DFT results

Mo (space group Im-3m), at 5 GPa / PBEsol / resistivity at 300 K: 5.0 μΩ cm [measured: Mo (Im-3m) at ambient pressure: resistivity 5.4 μΩ cm (298 K)]